With rev-vdW-DF2, we obtain for ordered Zr0.5Ti0.5Te2 (P2/m, monoclinic) (remark: doubtful: the k-mesh, or the interpolation on it, may be too coarse) a N(E) within ~0.2 eV of E_F of 0.353 states/eV per atom. With PET-MAD-S 1.6 (machine-learned potential), we obtain for CaAl2Si2 (P-3m1) an E_f of -0.35 eV/atom. With GGA-PBEsol, we obtain for L12 AuAg3 (Pm-3m) a mean atomic volume of 16.7 Å³ per atom. Calculations on Fe (R-3m, rhombohedral) (+4.5% biaxial strain in the (111) plane) with r²SCAN yield a N(E) within ~0.4 eV of E_F of 0.677 states/eV per atom, an electron spin polarization in an energy window around E_F of -65.22 % and a largest local magnetic moment (spin contribution) of 2.895 μ_B. In experiments on unstrained Fe (γ (fcc), Fm-3m), the ordered moment is 0.7 μB (for Fe, approximate, metastable γ-Fe at low temperature). With r²SCAN, we obtain for Li2MgBi (P4/mmm, tetragonal) a N(E) within ~0.4 eV of E_F of 0.220 states/eV per atom. Calculations on ReBiO4 (Cmcm, orthorhombic) with TPSS (remark: doubtful) yield a N(E) within ~0.4 eV of E_F of 0.234 states/eV per atom. Calculations on antimony at the selenium position (next to 3 Zr) in ZrMoSe4 (P-6m2, hexagonal) (1 out of 16) with r2SCAN+rVV10 yield an a-axis length of 3.463 angstrom, a cell parameter along the c axis of 13.34 angstrom, an average nearest-neighbor distance at the 3-coordinate dopant site of 3.033 angstrom and a volumetric strain based on volume per atom of 0.460 %. Calculations on a (001) film of AlTaO4 (ca. 10 Å thick, outermost oxygen exchanged for selenium) with DFT-LDA yield an IP of 6.23 eV. With PET-OMat-S (machine-learned potential), we obtain for the (11-20) surface of SnGeSi (P3m1, trigonal) (8.3 Å film with H-terminated surfaces) a γ (relative to bulk and molecular H2) of 0.167 J/m². Calculations on O1-NiO2 (P-3m1, trigonal) with HSEsol yield a calculated energy band gap of 2.20 eV. Calculations on the (110) surface of CsCl-type BeNi (9.1 Å slab) with r²SCAN yield an average nearest-neighbor distance ⟨d_NN⟩ of 2.219 angstrom, a slab thickness d between the centres of the outermost atoms of 7.426 angstrom and a shortest interatomic contact of 2.183 angstrom. Calculations on ordered Hg0.5Zn0.5Se0.5Te0.5 (P3m1, trigonal) with GGA-PBE yield an a-axis length of 4.390 angstrom, a cell parameter along the c axis of 7.192 angstrom, a mass density of 6.535 g cm⁻³, an average nearest-neighbor distance ⟨d_NN⟩ of 2.591 angstrom and a mean Te–neighbor distance (4 nearest neighbors) of 2.726 angstrom. With HSE, we obtain for the (010) surface of ordered Sc0.8In0.2N (Immm, orthorhombic) (6.8 Å slab) an IP of 4.33 eV. Calculations on the (001) surface of FeGa3 (P42/mnm, tetragonal) (9.7 Å slab) with GGA-PBEsol (remark: doubtful) yield a surface energy σ of 2.04 J/m². With GGA-PBEsol, we obtain for the (110) surface of PtSn4 (Ccce, orthorhombic) (5.6 Å slab) a surface energy σ of 0.67 J/m². Calculations on the (0001) surface of hcp Pb (P63/mmc, hexagonal) (11.9 Å slab) with GGA-PBEsol yield a surface energy σ of 0.34 J/m². In the lab, Pb (Fm-3m) shows a mean surface energy of 0.56 J/m² (generally measured just below melting point). Calculations on a sheet of BN (P-6m2, hexagonal) (N = 2 layers) with HSE06@PBE (remark: doubtful) yield a conduction band minimum below the vacuum level of 0.96 eV. Experimentally, BN (cubic, F-43m) has an electron affinity of -0.3 eV. Calculations on the (100) surface of Zn6SeTe5 (C2, monoclinic) (12.7 Å slab) with GGA-PBEsol yield a conduction band minimum below the vacuum level of 3.62 eV. Calculations on the (11-20) surface of WC-type MoN (P-6m2, hexagonal) (4.3 Å slab) with DFT-LDA yield a WF of 4.41 eV. Experiment gives MoN (phase not stated) a work function of 5.33 eV (capacitor top electrode material). With PBE+U, we obtain for ordered Sr0.5Ca0.5TiO3 (Fm-3m, cubic) a mean atomic volume of 12.2 Å³ per atom. Calculations on a sheet of Si2Ge2H (Cl substituted for the outermost H atoms) with r²SCAN yield an average nearest-neighbor distance ⟨d_NN⟩ of 2.291 angstrom, a distance between the outermost atomic planes of 14.72 angstrom and a shortest interatomic distance between a substituted site and the remainder of the film of 2.157 angstrom. With PBE+D3(BJ), we obtain for ordered WS1.5Te0.5 (Pmn21, orthorhombic) a minimum optical phonon frequency ω_min at the Γ point (imaginary modes negative) of 26.68 cm⁻¹. With SevenNet-l3i5 (machine-learned potential), we obtain for the (100) surface of MgZnO2 (Pmn21) (4.9 Å film) a surface energy σ of 1.13 J/m². Calculations on the (001) surface of TiAu4 (I4/m) (4.0 Å film) with GGA-PBEsol yield a WF of 5.06 eV.